Within r2SCAN, the (0001) surface plane of rhombohedral lithium tin telluride (LiSnTe2) (R-3m, no. 166) is found to have a workfunction of 3.73 eV.
The (001) surface plane of tetragonal Sc2CuGa8 intermetallic (P4/mmm, no. 123) was studied in r2SCAN+rVV10, where its workfunction equals 4.42 eV.
dhcp La(20-23) surface was studied in r2SCAN, where its workfunction equals 2.93 eV. As measured, La (α, hexagonal, P63/mmc) has a work function of 3.5 eV.
The (001) surface plane of orthorhombic magnesium ruthenium germanide (MgRuGe) (Pnma, no. 62) was studied in r2SCAN+rVV10, where its workfunction equals 4.05 eV.
Within r2SCAN, the (100) surface of TiCu3 (Pmmn) is found to have a workfunction of 4.64 eV.
Within r2SCAN, the (116) surface plane of tetragonal dysprosium iridium silicide (DyIr2Si2) (I4/mmm, no. 139) is found to have a workfunction of 4.13 eV.
The (010) surface plane of orthorhombic SmRhBi intermetallic (Pnma, no. 62) was studied in r2SCAN, where its workfunction equals 3.81 eV.
Within r2SCAN, the (001) surface plane of tetragonal bismuth iron oxide (Bi2FeO6) (P42/mnm, no. 136) is found to have a workfunction of 6.27 eV.
The (001) surface plane of monoclinic magnesium rhodium silicide (Mg2RhSi2) (C2/m, no. 12) was studied in r2SCAN, where its workfunction equals 4.38 eV.
Within r2SCAN+rVV10, the (100) surface of Hf3Ge (P42/n) is found to have a workfunction of 3.71 eV.
The (11-2) surface plane of monoclinic Fe2Ni3 intermetallic (C2/m, no. 12) was studied in r2SCAN, where its workfunction equals 4.96 eV.
Within r2SCAN, the (0001) surface plane of hexagonal CaMg2Pt3 intermetallic (P6/mmm, no. 191) is found to have a workfunction of 3.43 eV.
Within r2SCAN, the (112) surface plane of orthorhombic niobium iridium silicide (NbIrSi) (Pnma, no. 62) is found to have a workfunction of 4.69 eV.
The (001) surface plane of tetragonal Ta3Pd2 intermetallic (I4/mmm, no. 139) was studied in r2SCAN, where its workfunction equals 4.43 eV.
The (10-10) surface plane of hexagonal YGa3 intermetallic (P63/mmc, no. 194) was studied in r2SCAN+rVV10, where its workfunction equals 3.31 eV.
Within r2SCAN+rVV10, the (21-32) surface plane of hexagonal BaAg3Zn2 intermetallic (P6/mmm, no. 191) is found to have a workfunction of 3.24 eV.
Within r2SCAN+rVV10, the (10-1) surface plane of monoclinic Mg4Al intermetallic (C2/m, no. 12) is found to have a workfunction of 3.74 eV.
Within r2SCAN+rVV10, the (102) surface plane of tetragonal CaGdMg2 intermetallic (P4/mmm, no. 123) is found to have a workfunction of 3.38 eV.
The (112) surface plane of tetragonal nickel palladium germanide (NiPdGe) (P4/nmm, no. 129) (ISPIN = 1) was studied in r2SCAN, where its workfunction equals 4.72 eV.
The (11-20) surface plane of trigonal Mn2Fe3Al4 intermetallic (P-3m1, no. 164) was studied in r2SCAN, where its workfunction equals 4.62 eV.
The (11-23) surface plane of rhombohedral calcium copper sulfide (CaCu3S3) (R-3, no. 148) was studied in r2SCAN, where its workfunction equals 4.77 eV.
Within r2SCAN, the (021) surface plane of orthorhombic vanadium silicide (V5Si4) (Pnma, no. 62) is found to have a workfunction of 4.42 eV.
Within PBEsol, tetragonal V5GeSi2(111) surface (I4/mcm, no. 140) is found to have a workfunction of 4.25 eV.
Within r2SCAN, the (0001) surface of CaHf4N5 (R-3m) is found to have a workfunction of 3.37 eV.
The (112) surface of Nd2CdSb4 (P-4m2) was studied in r2SCAN+rVV10, where its workfunction equals 4.48 eV.
Within r2SCAN, the (114) surface plane of orthorhombic Sr3Pt4In4 intermetallic (Immm, no. 71) is found to have a workfunction of 3.42 eV.
Within r2SCAN, MAX-phase GaTi2C(10-10) surface is found to have a workfunction of 3.96 eV.
The (21-32) surface plane of hexagonal zirconium tin nitride (Zr5Sn3N) (P63/mcm, no. 193) was studied in r2SCAN, where its workfunction equals 3.64 eV.
The (10-12) surface plane of hexagonal Ti3Nb2Ga3 intermetallic (P63/mcm, no. 193) was studied in r2SCAN, where its workfunction equals 4.31 eV.
The (01-12) surface of Mn4Co3 (R-3) was studied in r2SCAN, where its workfunction equals 4.05 eV.
The (150) surface plane of tetragonal niobium silicide (Nb3Si) (I-4, no. 82) was studied in r2SCAN, where its workfunction equals 3.89 eV.
The (20-1) surface of Zr3Ga3Al (C2/m) was studied in r2SCAN, where its workfunction equals 3.37 eV.